First-principles data

According to anisotropic Eliashberg theory in r2SCAN, Nb3As2Te2 (R3m) has an anisotropic Eliashberg T_c (r2SCAN) of 3.1 K.
At the r2SCAN+rVV10 level, alpha-NaVO3 (C2/c) shows an E_f of -2.52 eV atom⁻¹. When NaVO3 (C2/c) is measured, the formation enthalpy is -1145 kJ/mol, or -2.373 eV/atom (monoclinic, 298 K).
According to r²SCAN, TiNb2 (Fmmm) has a net spin moment of 0.00 Bohr magnetons per atom.
At the vdW-DF3-opt2 level, Y2AsBr2 (R-3m) shows a net spin moment of 0.00 Bohr magnetons per atom.
According to r²SCAN, Al₃C₃Hf (P6₃/mmc) has a shear modulus G of 156 GPa and a Young's modulus of 371 GPa.
At the r2SCAN+rVV10 level, gamma-AgI shows a theoretical smallest valence-to-conduction band separation at the same k-point of 1.75 eV. Experimentally, it has a band gap of 2.82 eV (sphalerite, 300 K, direct).
At the r²SCAN level, BaHfGeO5 (C2/c) shows a calculated density of 6.54 g/cm3 and an E_coh of 6.29 eV atom⁻¹.
At the strained cells' stresses (r2SCAN) level, CdTe₃Zn₂ (Cc) (temperature: 600, bands: hse06, carriers: holes, doping: 19) shows a longitudinal modulus C_L as entered in AMSET of 74 GPa.
According to r2SCAN+rVV10, AgInTe₄Y₂ (R3m) has a calculated density of 5.84 g/cm3, a decomposition energy (negative if stable) of 69 meV atom⁻¹ and an E_coh of 4.16 eV atom⁻¹.
According to r²SCAN, the (110) surface of WMo2Tc (Fm-3m) has an electron work function of 4.66 eV.
According to r2SCAN+rVV10, Ta9IrSb2 (P-3) has a cell volume per atom of 17.8 Å³ per atom.
According to a learned potential, on a structure that the potential relaxed and DFT didn't, B₄CaRe₄ (P4₂/n) has a volume of the MLFF-optimized structure without DFT optimization of 12.75 Å³ per atom, a MLFF formation energy E_form of the MLFF-optimised structure without DFT re-optimisation of -0.244 eV atom⁻¹ and a MLIP energy above competing phases (MLIP-relaxed structure, no DFT relaxation) of 39 meV atom⁻¹.
At the r2SCAN+U level, MoO₃ (Pna2₁) shows an E_f of -1.89 eV atom⁻¹. When MoO3 (orthorhombic MoO3 type, Pnma) is measured, the formation enthalpy is -180.3 kcal/mol (298 K).
According to r2SCAN+U, FeO₆Pt₃ (Cmmm) has a theoretical E_gap of 0.51 eV.
At the r²SCAN level, F₆PbRa (P2₁/c) shows a cell volume per atom of 15.4 Å³ per atom.
According to r2SCAN+rVV10, V2MoO8 (Cmm2) (no spin) has a calculated density of 4.45 g/cm3 and an E_coh of 5.75 eV atom⁻¹.
According to r²SCAN, Ba₂LiNO₄U (Cmme) has a shear modulus G of 32 GPa and a Young's modulus of 85 GPa.
At the r2SCAN+U level, AgO₄Tl₂V (C2/c) shows a calculated density of 6.41 g/cm3 and a decomposition energy (negative if stable) of 47 meV atom⁻¹.
At the r²SCAN level, the (10-14) Ca₃O₈Pb₂Sr₃ surface (R3m) shows a γ_surf of 0.82 J m-2.
According to r²SCAN, TiMo2C2 (R-3m) has a phonon-limited resistivity at 300 K along the most conductive direction (r2SCAN) of 22.40 uOhm cm, a ratio of the largest to the smallest principal resistivity calculated with r2SCAN of 1.19, a phonon contribution to the resistivity at 77 K (Ziman formula, r2SCAN meta-GGA) of 2.60 uOhm cm, a temperature coefficient of the phonon-limited resistivity at 300 K in r2SCAN of 0.423 % per K, an electron transport lifetime τ_tr at 300 K (Drude model, r2SCAN) of 5.6 fs and a Drude plasma frequency calculated with r2SCAN of 6.08 eV.
At the r2SCAN+rVV10 level, SSe₈ (C2) shows an E_f of 0.01 eV atom⁻¹.
At the HSE06+D3 level, AuBeCuGeTe₄ (I-4) shows an E_f of -0.15 eV atom⁻¹.
According to r2SCAN+rVV10, Ba₂MgS₃SrTe₂ (P2₁/m) has a bulk elastic modulus of 32 GPa.
According to HSE, PRuS (P2₁/c) has a theoretical smallest valence-to-conduction band separation at the same k-point of 2.35 eV and a theoretical fundamental gap including spin–orbit effects of 2.13 eV.